Computed values

Calculations on Mg2SnS3O (Cm) with r2SCAN yield a volume of 21.5 Å^3/atom. With r2SCAN+rVV10, we obtain for Ra2YMoO6 (Fm-3m) (+1.5% biaxial strain in the (001) plane) a volume of 15.4 Å^3/atom. Calculations on La2CrMoO8 (C2) (under uniaxial strain of +2% in the [001] direction) with r2SCAN yield a volume of 13.7 Å^3/atom. With r2SCAN+rVV10, we obtain for Nb10FeCo (I4/mmm) a volume of 16.8 Å^3/atom. With OFR2, we obtain for MgRh2NiC (P4/mmm) (-2.4% equibiaxial strain in (110)) a volume of 11.9 Å^3/atom. With HSE06, we obtain for CsMgZn3As3 (Pmm2) a volume of 24.5 Å^3/atom. Calculations on ordered Sc3Si0.5Ge0.5C (Fm-3m) (+0.8% equibiaxial strain in (001)) with SevenNet-0 (machine-learned potential) yield a volume of 17.3 Å^3/atom. Calculations on TiIrCoGe (I-4m2) (under uniaxial strain of +2% in the [001] direction) with LDA yield a volume of 13.0 Å^3/atom. With SCAN+rVV10, we obtain for Ti3In2 (R-3m) (remark: doubtful) a volume of 18.6 Å^3/atom. Calculations on ordered Mg0.75Hg0.25Te (P-43m) with LDA yield a volume of 32.5 Å^3/atom. With HSE06, we obtain for ordered In0.75Ga0.25As0.25Sb0.75 (Pm) a volume of 31.8 Å^3/atom. Calculations on HfAuAl (P-62m) with r2SCAN yield a volume of 18.1 Å^3/atom.